Calculated properties

formula & space group & theory & remark & highest Γ-point phonon frequency [cm^-1] \\
\hline
As$_{4}$BaSn$_{4}$Sr & P2/m & r2SCAN+rVV10 & without LO-TO splitting & 194 \\